Calculated properties

FePtPd2Ni2 intermetallic [C2], (100) face, 4.3 Å film
functional: r²SCAN
electronic density of states near the Fermi level (within about 0.2 eV): 0.805 states/eV per atom
near-E_F spin polarization: -53.71 %
highest spin moment of any atom: 3.372 Bohr magnetons

rock salt HfN(001) surface [Fm-3m], 9.1 Å film
functional: GGA-PBE
electronic density of states near the Fermi level (within about 0.2 eV): 0.466 states/eV per atom

α-WSi2(100) surface, 8.1 Å film
functional: WC
electronic density of states near the Fermi level (within about 0.2 eV): 0.574 states/eV per atom

TaN (tantalum nitride) [P-6m2], (11-20) face, 4.4 Å film
functional: GGA-PBE
electronic density of states near the Fermi level (within about 0.2 eV): 1.053 states/eV per atom

PtZnSn2 intermetallic [P-3m1], (11-20) face, 4.4 Å film
functional: GGA-PBE
remark: doubtful
electronic density of states near the Fermi level (within about 0.2 eV): 0.528 states/eV per atom

LaRhSi3 (lanthanum rhodium silicide) [I4mm], (100) face, 12.7 Å film
functional: rVV10
electronic density of states near the Fermi level (within about 0.2 eV): 0.374 states/eV per atom

WMoSi4 (tungsten molybdenum silicide), (010) surface slab, about 8 Å thick ({001} on the underlying tetragonal axes), with As for the outermost Si
functional: revPBE+SOC
remark: doubtful
electronic density of states near the Fermi level (within about 0.2 eV): 0.752 states/eV per atom

Co6Pd [C2/m], (100) surface, 4.2 Å film
functional: GGA-PBE
electronic density of states near the Fermi level (within about 0.2 eV): 1.046 states/eV per atom
near-E_F spin polarization: -70.97 %
highest spin moment of any atom: 1.949 Bohr magnetons